Simulation summary

reaction Ti(NH3)CpCl* → Ti(NH3)(Cp)* + Cl* on N/Ti-terminated TiN(100) by harmonic transition-state theory on rev-vdW-DF2 (remark: this method missed its lab check on barriers; a lower minimum than the products' lies just after the saddle) => log10 of the site-normalized backward rate constant in s⁻¹ at unit coverages, 300 °C 12.7
Al(CH₃)₃* → Al(CH₃)₂* + CH₃* on Al-terminated Al₃Ti(110) with 3.6 N(CH₃)₂ nm⁻² preadsorbed, cell cross-section 1.4 nm^2 by harmonic transition-state theory on rev-vdW-DF2 (remark: this method missed its lab check on clean surfaces' barriers; the layer rearranges into a higher form than its reference, and a lower one may exist; an adsorbed state may be short-lived; the barrier may be far too high, as the top wasn't joined to the reactant; no saddle, as the path falls straight to the products; further bonds break past the saddle) => log10 of the site-normalized backward rate constant in s⁻¹ at unit coverages, 300 °C 3.3
N₂O(ad) → NO(ad) + N(ad) on Cp/Ir(111) (Cp precoverage 1.9 × 10¹⁴ cm⁻²), cell cross-section 1.61 nm^2 by harmonic transition-state theory on rev-vdW-DF2 (remark: this method missed its lab check on clean surfaces' barriers; the layer has a lower arrangement that the search missed; the barrier may be too high, as the path starts above the reactants' lowest state; counts from the reactant's rearranged layer; the top may be too high, as its layer is in a higher form than the reactant's) => log10 of the site-normalized backward rate constant in s⁻¹ at unit coverages, 300 °C -1.8, log10 of the reactive sticking probability at 300 °C, assuming no blocking by the layer -1.8
the reaction Ru(PhEt)* → Ru(cyclo[C(CHCH3)CHCHCHCHCH])* + H* on Ru(10-11), PhEt: ethylbenzene by harmonic transition-state theory on rev-vdW-DF2 (remark: this method missed its lab check on barriers; an adsorbate's ring lies on the surface, and has nearly left its metal) => log10 of the site-normalized backward rate constant in s⁻¹ at unit coverages, 300 °C 0.9
the reaction cyclo[CH(SiI)CHCHCHCH]* → cyclo[CH(Si)CHCHCHCH]* + I* on Si-terminated Mo5Si3(110) by harmonic transition-state theory on r²SCAN+rVV10//rev-vdW-DF2 (remark: the same calculation in rev-vdW-DF2 missed its lab check on barriers; the barrier may be far too high, as the path may not begin at the reactant's lowest pose) => log10 of the site-normalized backward rate constant in s⁻¹ at unit coverages, 300 °C 2.2
SiH₃Cl* → SiH₂Cl* + H* on Ni/Si-terminated NiSi(111) with 8.6 preadsorbed CO per nm², cell cross-section 1.16 nm^2 by harmonic transition-state theory on RPBE//rev-vdW-DF2 (remark: the surface itself rearranges; the layer rearranges into a higher form than its reference, and a lower one may exist) => log10 of the site-normalized backward rate constant in s⁻¹ at unit coverages, 300 °C -0.8
reaction SiCl* → Cl* + Si* on Si-terminated tetragonal WSi2(112) precovered with 12.1 O per nm², cell cross-section 1.24 nm^2 by harmonic transition-state theory on rev-vdW-DF2 (remark: this method missed its lab check on clean surfaces' barriers; the surface itself rearranges; the layer rearranges into a higher form than its reference, and a lower one may exist; the barrier may be far too high, as the path may not begin at the reactant's lowest pose; the saddle has no imaginary mode on a rigid slab; may include a further rebuilding of the surface; the products may have a lower form, or attract) => log10 of the site-normalized backward rate constant in s⁻¹ at unit coverages, 300 °C 5.6
the reaction Si3H8* → SiH3SiH2* + SiH3* on Si-terminated CoSi2(111) precovered with 2.7 Me-amd per nm², 1.49 nm² cell, Me-amd: N,N'-dimethylacetamidinate by harmonic transition-state theory on rev-vdW-DF2 (remark: this method missed its lab check on clean surfaces' barriers; the layer rearranges into a higher form than its reference, and a lower one may exist; the layer has a lower arrangement that the search missed; the barrier may be too high, as the path starts above the reactants' lowest state) => log10 of the site-normalized backward rate constant in s⁻¹ at unit coverages, 300 °C -8.6
SiH₂I₂* → SiH₂I* + I* on Co/Si-terminated CoSi(100) with 1.9 Cp/nm² preadsorbed, cell cross-section 1.56 nm^2 by harmonic transition-state theory on optB88-vdW//rev-vdW-DF2 (remark: the same calculation in rev-vdW-DF2 missed its lab check on clean surfaces' barriers; the barrier may be too high, as the path starts above the reactants' lowest state) => log10 of the site-normalized backward rate constant in s⁻¹ at unit coverages, 300 °C 3.2, log10 of the reactive sticking probability at 300 °C, assuming no blocking by the layer 0.0
reaction TiCp2* → Ti(Cp)* + (Cp)* on Si-terminated TiSi(210) (axes b < c < a) by harmonic transition-state theory on r²SCAN+rVV10//rev-vdW-DF2 (remark: the same calculation in rev-vdW-DF2 missed its lab check on barriers; DFT didn't follow the whole path) => log10 of the site-normalized backward rate constant in s⁻¹ at unit coverages, 300 °C 3.7
the reaction CH3CH(CH2)CH3* → CH3C(CH2)CH3* + H* on Al-terminated Al3Ta(110) precovered with 17.2 Al per nm², 1.4 nm² cell by harmonic transition-state theory on optB88-vdW//rev-vdW-DF2 (remark: the same calculation in rev-vdW-DF2 missed its lab check on clean surfaces' barriers) => log10 of the site-normalized backward rate constant in s⁻¹ at unit coverages, 300 °C 7.8
the reaction RhO(EtCp)* → Rh(EtCp)* + O* on Rh(100) by harmonic transition-state theory on r²SCAN+rVV10//rev-vdW-DF2 (remark: the same calculation in rev-vdW-DF2 missed its lab check on barriers) => log10 of the site-normalized backward rate constant in s⁻¹ at unit coverages, 300 °C 9.1